{"compound": "ordered PbZr₀.₅Ti₀.₅O₃", "space_group": "R3, No. 146", "system": "(02-21) slab", "method": "DFT (r2SCAN)", "surface energy γ [J m-2]": 0.94}
{"compound": "tetragonal thallium monoselenide", "system": "(110) slab", "method": "r2SCAN+rVV10", "remark": "may be polar", "surface energy γ [J m-2]": 0.60}
{"compound": "ordered KTa₀.₇₅Nb₀.₂₅O₃", "space_group": "R-3m, No. 166", "system": "(11-26) slab", "method": "DFT (r2SCAN)", "surface energy γ [J m-2]": 1.09}
{"compound": "ordered Mg₀.₅Hg₀.₅Te₀.₅Se₀.₅", "space_group": "R3m, No. 160", "system": "(01-18) slab", "method": "r2SCAN+rVV10", "surface energy γ [J m-2]": 0.35}
{"compound": "Sn₄Mn₆SmGe₂", "space_group": "P6/mmm, No. 191", "system": "(10-11) slab", "method": "DFT (r2SCAN)", "surface energy γ [J m-2]": 0.97}
{"compound": "NbSrO₃", "space_group": "Pnma, No. 62", "system": "(111) slab", "method": "DFT (r2SCAN)", "surface energy γ [J m-2]": 1.50}
{"compound": "Y6MnBi2", "space_group": "P-62m", "system": "(21-30) surface", "method": "DFT (r2SCAN)", "surface energy γ [J m-2]": 0.95}
{"compound": "Zr6MnZn5", "space_group": "P4/mmm", "system": "(102) surface", "method": "DFT (r2SCAN)", "surface energy γ [J m-2]": 1.87}
{"compound": "Al₂NiSc", "space_group": "Cmcm, No. 63", "system": "(041) slab, no spin", "method": "DFT (r2SCAN)", "surface energy γ [J m-2]": 1.75}
{"compound": "MgK₂GeTe₄", "space_group": "I-42m, No. 121", "system": "(100) slab", "method": "r2SCAN+rVV10", "surface energy γ [J m-2]": 0.32}
{"compound": "Ca3Rh7B2", "space_group": "R-3m", "system": "(0001) surface", "method": "DFT (r2SCAN)", "surface energy γ [J m-2]": 1.49}
{"compound": "ordered Hf₀.₈₇₅Zr₀.₁₂₅O₂", "space_group": "P1, No. 1", "system": "(100) slab", "method": "DFT (r2SCAN)", "surface energy γ [J m-2]": 1.45}